First-principles data

Task: estimate the r2SCAN meta-GGA result for monoclinic CrTa<sub>6</sub>C<sub>3</sub>S<sub>6</sub> (C2/m, #12).
Answer: formation energy -1.04 eV/atom

Task: estimate the r2SCAN meta-GGA result for tetragonal FePd<sub>5</sub>S (P4/mmm, #123).
Answer: formation energy -0.20 eV/atom

Q: What does r2SCAN meta-GGA give for Sr2PdAuAl4 (Amm2)?
A: The formation energy is -0.62 eV/atom.

Q: What does r2SCAN+rVV10 give for SrRhSb2 (Cmcm)?
A: The formation energy is -0.81 eV/atom.

Task: estimate the r2SCAN meta-GGA result for Ti3PdAl4 (P4/mmm).
Answer: formation energy -0.56 eV/atom

Q: What does r2SCAN meta-GGA give for monoclinic MgSc<sub>2</sub>Zr<sub>3</sub>N<sub>6</sub> (C2/m, #12)?
A: The formation energy is -1.93 eV/atom.

Q: What does r2SCAN+U give for tetragonal Cs<sub>4</sub>NpO<sub>5</sub> (I4, #79)?
A: The formation energy is -2.25 eV/atom.

Task: estimate the r2SCAN+rVV10 result for orthorhombic Cs<sub>2</sub>NiTe<sub>2</sub> (Immm, #71).
Answer: formation energy -0.82 eV/atom

Q: What does r2SCAN meta-GGA give for monoclinic Ba<sub>2</sub>(O<sub>2</sub>)F<sub>2</sub> (C2/m, #12)?
A: The formation energy is -3.12 eV/atom.

Task: estimate the r2SCAN meta-GGA result for trigonal CaPdAsO<sub>6</sub> (P312, #149).
Answer: formation energy -1.45 eV/atom

Task: estimate the r2SCAN meta-GGA result for hexagonal RhTa<sub>3</sub>S<sub>6</sub> (P6<sub>3</sub>22, #182).
Answer: formation energy -1.14 eV/atom

Task: estimate the r2SCAN+rVV10 result for triclinic ScPSe<sub>2</sub>S<sub>2</sub> (P-1, #2).
Answer: formation energy -0.97 eV/atom